Q: What does GGA-PBE give for Ir₂PtNiSi₄ (space group #6) (-2.4% biaxial strain in the (100) plane)?
A: The longest Ir bond length in the first coordination shell is 2.897 Å and the out-of-plane strain normal to (100) is 2.035 %.

Q: What does GGA-PBE give for IrNi₃Si₄ (space group #6) (+2% biaxial strain in the (100) plane)?
A: The longest Ir bond length in the first coordination shell is 2.894 Å and the out-of-plane strain normal to (100) is -1.735 %.

Task: estimate the GGA-PBEsol result for IrMn (space group C2/m) (-1.5% biaxial strain in the (001) plane).
Answer: longest Ir bond length in the first coordination shell 2.643 Å and out-of-plane strain normal to (001) 0.568 %

Task: estimate the GGA-PBEsol result for IrCo₅ (space group #12) (+1.5% uniaxial strain along [100]).
Answer: longest Ir bond length in the first coordination shell 2.547 Å and average transverse strain -0.324 %

Task: estimate the GGA-PBEsol result for Ti4W3IrSi8 (space group Pm) (+3% uniaxial strain along [010]).
Answer: longest Ir bond length in the first coordination shell 2.629 Å and average transverse strain -0.962 %

Task: estimate the GGA-PBE result for IrPt2PdSi4 (space group Pm) (-1.5% uniaxial strain along [001]).
Answer: longest Ir bond length in the first coordination shell 2.934 Å and average transverse strain 0.512 %